CaNNbO2 (Pmc2_1) by G0W0 from r²SCAN -> theoretical smallest vertical QP gap minus fundamental QP gap (G₀W₀ without e–h interaction) 0.00 eV
AlCdGaS4 (I-4) by G0W0 from r²SCAN -> theoretical smallest vertical QP gap minus fundamental QP gap (G₀W₀ without e–h interaction) 0.02 eV
ilmenite-type NaNbO3 (R-3) by G0W0 from r²SCAN -> theoretical smallest vertical QP gap minus fundamental QP gap (G₀W₀ without e–h interaction) 0.00 eV
rhombohedral AlLaO3 by G0W0 from r²SCAN -> theoretical smallest vertical QP gap minus fundamental QP gap (G₀W₀ without e–h interaction) 0.09 eV
fergusonite NbO4Y by G0W0 from r²SCAN -> theoretical smallest vertical QP gap minus fundamental QP gap (G₀W₀ without e–h interaction) 0.13 eV
InLiSe2 (R-3m) by G0W0 from r²SCAN -> theoretical smallest vertical QP gap minus fundamental QP gap (G₀W₀ without e–h interaction) 0.28 eV
I3NNd2 (P-1) by G0W0 from r²SCAN (remark: 4f levels left out) -> theoretical smallest vertical QP gap minus fundamental QP gap (G₀W₀ without e–h interaction) 0.03 eV
Ba2HfO6Pd (Fm-3m) by G0W0 from r²SCAN -> theoretical smallest vertical QP gap minus fundamental QP gap (G₀W₀ without e–h interaction) 0.00 eV
B2MgO4 (I-4) by G0W0 from r²SCAN -> theoretical smallest vertical QP gap minus fundamental QP gap (G₀W₀ without e–h interaction) 0.30 eV
NbO4RbSr (P2_12_12_1) by G0W0 from r²SCAN -> theoretical smallest vertical QP gap minus fundamental QP gap (G₀W₀ without e–h interaction) 0.00 eV
HfLiMgNbO6 (R3) by G0W0 from r²SCAN -> theoretical smallest vertical QP gap minus fundamental QP gap (G₀W₀ without e–h interaction) 0.03 eV
As6Br2CaHg3O18 (P1) by G0W0 from r²SCAN -> theoretical smallest vertical QP gap minus fundamental QP gap (G₀W₀ without e–h interaction) 0.07 eV